DFT results

* amorphous ternary oxide containing indium and gallium in a mole ratio of 1 to 1, In atom (bonded to 4 O at 2.01 to 2.15 Å), defect-free, quenched sample 6: HSE06 on r²SCAN geometries (remark: such values missed their lab check, which had only other elements; a learned potential made the glass) quadrupole coupling C_Q of ¹¹⁵In 349 MHz
* amorphous ternary oxide containing indium and gallium in a mole ratio of 2 to 1, In atom (bonded to 6 O; 3.82 Å from the defect) at an O vacancy holding one H (charge +1; as H on metal; the missing O was bonded to 3 In and 1 Ga; nearest metals In at 2.2 Å, In at 2.2 Å, In at 2.2 Å, Ga at 2.3 Å and Ga at 4.0 Å): LAK on r²SCAN geometries (remark: such values missed their lab check, which had only other elements; a learned potential made the glass) quadrupole coupling C_Q of ¹¹⁵In 169 MHz
* amorphous In2O3 (a-In2O3), In atom (bonded to 5 O; 3.92 Å from the defect) at interstitial H (charge -1; as a hydroxyl; nearest metals In at 2.7 Å, In at 2.8 Å, In at 2.9 Å, In at 3.2 Å and In at 3.7 Å): LAK on r²SCAN geometries (remark: such values missed their lab check, which had only other elements; a learned potential made the glass; metals trap two of the electrons, and in HSE06 such forms are almost never as stable as charge +1) quadrupole coupling C_Q of ¹¹⁵In -141 MHz
* amorphous InGaZnO4 (cooled at 270 K/ps), In atom (bonded to 5 O; 3.38 Å from the defect) at interstitial H (charge +1; as a hydroxyl; nearest metals Ga at 2.4 Å, Zn at 2.5 Å, Ga at 3.2 Å, Ga at 3.3 Å and In at 3.4 Å): LAK on r²SCAN geometries (remark: such values missed their lab check, which had only other elements; a learned potential made the glass) quadrupole coupling C_Q of ¹¹⁵In -96 MHz
* a-In–Ga–Zn–O with cation ratio In:Ga:Zn = 5:1:6, In atom (bonded to 5 O; 3.15 Å from the defect) at interstitial H (charge +1; as a hydroxyl; nearest metals In at 2.6 Å, In at 2.7 Å, In at 2.7 Å, Zn at 2.9 Å and Ga at 2.9 Å): r2SCAN meta-GGA (remark: such values missed their lab check, which had only other elements; a learned potential made the glass; includes a lasting rearrangement of the glass) quadrupole coupling C_Q of ¹¹⁵In 111 MHz, field-gradient asymmetry η 0.73
* amorphous In-Ga-Zn oxide (In:Ga:Zn = 10:1:1), In atom (bonded to 5 O and 1 H; to 6 O without the defect; 2.12 Å from the defect) at an O vacancy with one H 3.1 Å away (charge -1; as H on metal; the missing O was bonded to 4 In; the metals nearest to the vacant site are In at 1.7 Å, In at 1.9 Å, In at 2.2 Å, In at 3.1 Å and In at 3.7 Å): LAK on r²SCAN geometries (remark: such values missed their lab check, which had only other elements; a learned potential made the glass; it may ionize in a larger cell; metals trap two of the electrons, and in HSE06 such forms are almost never as stable as charge +1) quadrupole coupling C_Q of ¹¹⁵In -155 MHz
* amorphous In-Zn oxide (In:Zn = 1:2), In atom (bonded to 6 O; 3.40 Å from the defect) at an O vacancy with two H 4.1 and 4.2 Å away (charge 0; as two H on metals; the missing O was bonded to 4 In; the metals nearest to the vacant site are In at 2.3 Å, In at 2.6 Å, In at 2.6 Å, In at 2.8 Å and Zn at 3.0 Å): LAK on r²SCAN geometries (remark: such values missed their lab check, which had only other elements; a learned potential made the glass) quadrupole coupling C_Q of ¹¹⁵In 286 MHz
* amorphous In-Zn oxide (In:Zn = 5:1), In atom (bonded to 5 O; to 6 O without the defect; 2.50 Å from the defect) at interstitial H (charge -1; as a hydroxyl; nearest metals In at 2.5 Å, In at 2.5 Å, In at 2.6 Å, In at 2.9 Å and In at 2.9 Å): r2SCAN meta-GGA (remark: such values missed their lab check, which had only other elements; a learned potential made the glass; the structure isn't a minimum in HSE06; it may ionize in a larger cell; metals trap two of the electrons, and in HSE06 such forms are almost never as stable as charge +1; includes a lasting rearrangement of the glass) quadrupole coupling C_Q of ¹¹⁵In -214 MHz, field-gradient asymmetry η 0.40
* amorphous ternary oxide containing indium and gallium in a mole ratio of 1 to 2, In atom (bonded to 5 O at 2.06 to 2.16 Å), defect-free, quenched sample 8: r2SCAN meta-GGA (remark: such values missed their lab check, which had only other elements; a learned potential made the glass) quadrupole coupling C_Q of ¹¹⁵In 136 MHz, field-gradient asymmetry η 0.82
* amorphous ternary oxide containing indium and zinc in a mole ratio of 2 to 1, In atom (with a share of the trapped electrons; neighbours O at 2.19, 2.22, 2.26 and 2.27 Å; nearest metal In at 2.85 Å; 2.15 Å from the defect) at an O vacancy (charge 0; the missing O was bonded to 3 In and 1 Zn; nearest metals In at 2.0 Å, In at 2.1 Å, In at 2.5 Å, Zn at 2.8 Å and In at 3.0 Å): LAK on r²SCAN geometries (remark: such values missed their lab check, which had only other elements; a learned potential made the glass; it may ionize in a larger cell; the sign means little, as η is near 1) quadrupole coupling C_Q of ¹¹⁵In 108 MHz, field-gradient asymmetry η 0.96
* amorphous In-Ga-Zn oxide (In:Ga:Zn = 2:3:1), In atom (bonded to 6 O at 2.11 to 2.39 Å), defect-free, quenched sample 8: r2SCAN meta-GGA (remark: such values missed their lab check, which had only other elements; a learned potential made the glass; the sign means little, as η is near 1) quadrupole coupling C_Q of ¹¹⁵In -145 MHz, field-gradient asymmetry η 0.98
* amorphous ternary oxide containing indium and gallium in a mole ratio of 3 to 1, In atom (neighbours O at 2.11, 2.13, 2.20, 2.30 and 2.38 Å; H at 1.81 Å; nearest metal In at 3.22 Å; 1.81 Å from the defect) at an O vacancy holding two H (charge 0; as two H on metals; the missing O was bonded to 4 In; nearest metals In at 2.2 Å, In at 2.2 Å, In at 2.2 Å, In at 2.4 Å and In at 3.7 Å): HSE06 on r²SCAN geometries (remark: such values missed their lab check, which had only other elements; a learned potential made the glass) quadrupole coupling C_Q of ¹¹⁵In -249 MHz, field-gradient asymmetry η 0.16
* a-In–Ga–Zn–O with cation ratio In:Ga:Zn = 2:1:3, In atom (bonded to 5 O; 2.99 Å from the defect) at an O vacancy (charge 0; the missing O was bonded to 2 In and 1 Zn; nearest metals In at 1.7 Å, In at 2.2 Å, Zn at 2.4 Å, In at 3.0 Å and In at 3.1 Å): HSE06 on r²SCAN geometries (remark: such values missed their lab check, which had only other elements; a learned potential made the glass) quadrupole coupling C_Q of ¹¹⁵In 301 MHz
* a-In–Ga–Zn–O with cation ratio In:Ga:Zn = 2:1:1, In atom (bonded to 5 O; 3.21 Å from the defect) at an O vacancy holding one H (charge -1; as H on metal; the missing O was bonded to 1 In, 2 Ga and 1 Zn; nearest metals Ga at 1.6 Å, Ga at 1.6 Å, Zn at 2.1 Å, In at 2.1 Å and In at 3.7 Å): HSE06 on r²SCAN geometries (remark: such values missed their lab check, which had only other elements; a learned potential made the glass; it may ionize in a larger cell; metals trap two of the electrons, and in HSE06 such forms are almost never as stable as charge +1) quadrupole coupling C_Q of ¹¹⁵In -140 MHz
* a-In–Ga–Zn–O with cation ratio In:Ga:Zn = 2:1:2, In atom (bonded to 4 O and 1 H; to 4 O without the defect; 2.07 Å from the defect) at interstitial H (charge -1; as H on metal; nearest metals Zn at 1.6 Å, In at 2.1 Å, In at 2.6 Å, In at 3.0 Å and In at 3.4 Å): r2SCAN meta-GGA (remark: such values missed their lab check, which had only other elements; a learned potential made the glass; usually not the lowest form at this charge; the sign means little, as η is near 1) quadrupole coupling C_Q of ¹¹⁵In 178 MHz, field-gradient asymmetry η 0.91
* a-In–Ga–Zn–O with cation ratio In:Ga:Zn = 3:2:1, In atom (with a share of the trapped electrons; neighbours O at 2.11, 2.12 and 2.17 Å; nearest metal In at 2.90 Å; 3.02 Å from the defect) at interstitial H (charge -1; as a hydroxyl; nearest metals Ga at 2.4 Å, In at 2.5 Å, In at 2.8 Å, In at 3.0 Å and In at 3.6 Å): r2SCAN meta-GGA (remark: such values missed their lab check, which had only other elements; a learned potential made the glass; it may ionize in a larger cell; metals trap two of the electrons, and in HSE06 such forms are almost never as stable as charge +1) quadrupole coupling C_Q of ¹¹⁵In 129 MHz, field-gradient asymmetry η 0.74
* amorphous In-Ga-Zn oxide (In:Ga:Zn = 4:1:1), In atom (bonded to 6 O; 3.60 Å from the defect) at an O vacancy (charge +2; the missing O was bonded to 4 In; nearest metals In at 2.2 Å, In at 2.5 Å, In at 2.5 Å, In at 2.6 Å and In at 3.1 Å): LAK on r²SCAN geometries (remark: such values missed their lab check, which had only other elements; a learned potential made the glass; the sign means little, as η is near 1) quadrupole coupling C_Q of ¹¹⁵In -139 MHz
* a-In–Ga–Zn–O with cation ratio In:Ga:Zn = 3:1:1, In atom (bonded to 4 O; to 5 O without the defect; 2.54 Å from the defect) at an O vacancy (charge +2; the missing O was bonded to 3 In; nearest metals In at 2.4 Å, In at 2.5 Å, In at 3.0 Å, Zn at 3.1 Å and In at 3.2 Å): HSE06 on r²SCAN geometries (remark: such values missed their lab check, which had only other elements; a learned potential made the glass) quadrupole coupling C_Q of ¹¹⁵In 211 MHz
* amorphous In-Ga-Zn oxide (In:Ga:Zn = 1:3:6), In atom (bonded to 4 O at 2.02 to 2.09 Å), defect-free, quenched sample 7: r2SCAN meta-GGA (remark: such values missed their lab check, which had only other elements; a learned potential made the glass) quadrupole coupling C_Q of ¹¹⁵In -132 MHz, field-gradient asymmetry η 0.62
* a-In–Ga–Zn–O with cation ratio In:Ga:Zn = 1:2:1, In atom (bonded to 5 O; to 6 O without the defect; 2.24 Å from the defect) at an O vacancy holding one H (charge +1; as H on metal; the missing O was bonded to 2 In, 1 Ga and 1 Zn; nearest metals Zn at 2.0 Å, In at 2.2 Å, In at 2.3 Å, Ga at 2.5 Å and In at 3.3 Å): HSE06 on r²SCAN geometries (remark: such values missed their lab check, which had only other elements; a learned potential made the glass) quadrupole coupling C_Q of ¹¹⁵In 289 MHz
* amorphous ternary oxide containing indium and zinc in a mole ratio of 1 to 1, In atom (bonded to 6 O; 2.64 Å from the defect) at interstitial H (charge +1; as a hydroxyl; nearest metals Zn at 2.5 Å, Zn at 2.6 Å, Zn at 2.6 Å, In at 2.6 Å and In at 2.8 Å): HSE06 on r²SCAN geometries (remark: such values missed their lab check, which had only other elements; a learned potential made the glass) quadrupole coupling C_Q of ¹¹⁵In -285 MHz
* amorphous ternary oxide containing indium and zinc in a mole ratio of 1 to 3, In atom (bonded to 6 O; 3.90 Å from the defect) at an O vacancy (charge +2; the missing O was bonded to 1 In and 4 Zn; nearest metals Zn at 2.0 Å, Zn at 2.1 Å, Zn at 2.3 Å, In at 2.4 Å and Zn at 3.0 Å): r2SCAN meta-GGA (remark: such values missed their lab check, which had only other elements; a learned potential made the glass; includes a lasting rearrangement of the glass) quadrupole coupling C_Q of ¹¹⁵In -137 MHz, field-gradient asymmetry η 0.61
* amorphous In-Ga-Zn oxide (In:Ga:Zn = 1:1:2), In atom (with a share of the trapped electrons; neighbours O at 2.17, 2.19, 2.25, 2.43 and 2.57 Å; nearest metal Zn at 2.69 Å; 1.89 Å from the defect) at an O vacancy (charge 0; the missing O was bonded to 2 In and 2 Zn; nearest metals Zn at 1.6 Å, In at 1.9 Å, In at 2.4 Å, Zn at 2.6 Å and Ga at 3.3 Å): LAK on r²SCAN geometries (remark: such values missed their lab check, which had only other elements; a learned potential made the glass) quadrupole coupling C_Q of ¹¹⁵In -134 MHz, field-gradient asymmetry η 0.77